{"formula": "ScY2Ga2N5", "sg": "Imm2", "xc": "DFT (PBEsol)", "directional harmonic mean hole mass ⟨1/m_h*⟩⁻¹ [m₀]": 2.889, "modulus of rigidity (Hill average) [GPa]": 35.85, "Hill Young's modulus E_H [GPa]": 99.09, "ν_VRH": 0.382, "longitudinal sound speed in the polycrystalline material [km s⁻¹]": 6.137}
{"formula": "MnPt7", "sg": "I4/mmm", "case": "uniaxial strain ∥ [001]: +2.25%, transverse dimensions constant", "xc": "PBEsol+DMFT", "largest lasting magnetic moment of any d shell in the paramagnetic regime [Bohr magnetons]": 4.191, "largest instantaneous d-electron local moment [Bohr magnetons]": 4.268}
{"formula": "VAu", "sg": "P21/m", "xc": "DFT (r2SCAN)", "formation enthalpy [eV atom⁻¹]": -0.02}
{"formula": "ZrNi2Hg3", "sg": "P6/mmm", "xc": "PET-OMat-S (machine-learned potential)", "C44 [GPa]": 46.02, "ν_VRH": 0.378, "longitudinal sound speed in the polycrystalline material [km s⁻¹]": 3.563, "transverse wave speed c_T in a polycrystalline solid [km s⁻¹]": 1.579, "Debye temperature (elastic) [K]": 199.2}
{"formula": "ordered Hf0.75Zr0.25PdGe", "sg": "Cm", "case": "-1% strain applied along the [100] axis", "xc": "hybrid DFT (HSE06)", "theoretical band-gap energy [eV]": 0.00}
{"formula": "Ta2O5 (tantala)", "sg": "C2/m", "case": "(010) biaxial strain, ε = -1.5%", "experiment": "unstrained Ta2O5 (phase not stated): band gap 3.85 eV (crystalline)", "xc": "DFT (r2SCAN)", "theoretical band-gap energy [eV]": 3.58}
{"formula": "CaAg2S2", "sg": "P-3m1", "xc": "hybrid DFT (HSE06)", "theoretical band-gap energy [eV]": 1.87}
{"formula": "ordered BaYO2I0.5Br0.5", "sg": "P4mm", "case": "using the Sr2Y2O4IBr cell parameters", "xc": "hybrid DFT (HSE06)", "theoretical minimum direct band gap [eV]": 4.008}
{"formula": "MgLi3", "sg": "Pm-3m", "xc": "GW (G₀W₀@PBE)", "DOS within ~0.2 eV of E_F [states/eV per atom]": 0.463}
{"formula": "ordered PbSi0.25Ge0.75", "sg": "Pmm2", "xc": "DFT (r2SCAN)", "V/N [Å^3/atom]": 30.2}
{"formula": "Ca3ZnO", "sg": "Pm-3m", "xc": "hybrid DFT (HSE06)", "remark": "doubtful", "transverse wave speed c_T in a polycrystalline solid [km s⁻¹]": 3.542, "Debye temperature (elastic) [K]": 411.1}
{"formula": "WTiSi2C4", "sg": "P3m1", "case": "P3m1 ordered phase, 30% dissimilar pairs", "xc": "DFT (PBEsol)", "E − E(P3m1 order, 20% unlike pairs) [meV atom⁻¹]": 32.74}
{"formula": "MnFe2Al4", "sg": "R-3m", "xc": "PET-OMat-S (machine-learned potential)", "remark": "not the ground state", "modulus of rigidity (Hill average) [GPa]": 45.44, "Hill Young's modulus E_H [GPa]": 121.5, "C11 [GPa]": 239.8, "C12 [GPa]": 88.24, "C13 [GPa]": 75.98, "C33 [GPa]": 173.2}
{"formula": "CuAgAl2Te4", "sg": "P1", "xc": "DFT (LDA)", "E − E(I-4 ordering) [meV atom⁻¹]": 50.41}
{"formula": "KBrCl6", "sg": "C2/m", "xc": "hybrid DFT (HSE06)", "remark": "doubtful", "effective mass of electrons [m₀]": 0.59}
{"formula": "Ba2MgAg3Sn4", "sg": "P-4m2", "xc": "DFT (PBEsol)", "formation enthalpy [eV atom⁻¹]": -0.46}